Computed values

Task: estimate the HSE06 on r²SCAN geometries result for an O atom (bonded to 2 Ga and 1 Zn; to 3 Ga and 1 Zn without the defect; 2.90 Å from the defect) at an O vacancy (charge +2; the missing O was bonded to 3 Ga; nearest metals Ga at 2.7 Å, Ga at 2.7 Å, Ga at 3.3 Å, Zn at 3.3 Å and Ga at 3.3 Å) in amorphous Ga-Zn-O with Ga:Zn = 2:1 (remark: such values missed their lab check; a learned potential made the glass).
Answer: ¹⁷O quadrupolar coupling constant C_Q -4.35 MHz

Q: What does HSE06 on r²SCAN geometries give for an O atom (bonded to 4 In; 2.95 Å from the defect) at an O vacancy (charge +2; the missing O was bonded to 4 In; nearest metals In at 2.1 Å, In at 2.2 Å, In at 2.4 Å, In at 2.6 Å and In at 3.5 Å) in amorphous In-Ga-O with In:Ga = 3:1 (remark: such values missed their lab check; a learned potential made the glass; the structure isn't a minimum in HSE06)?
A: The ¹⁷O quadrupolar coupling constant C_Q is 1.49 MHz.